## AlN (aluminum nitride) (F-43m), (111)[1-10] shear loading, all other σij = 0
r²SCAN results
true stress in shear at 21% strain: 13.2 GPa
true stress in shear at 24.5% strain: 14.1 GPa
true stress in shear at 28% strain: 14.9 GPa
true stress in shear at 30.2% strain: 15.0 GPa
true stress in shear at 31.5% strain: 15.0 GPa
true stress in shear at 33.2% strain: 14.6 GPa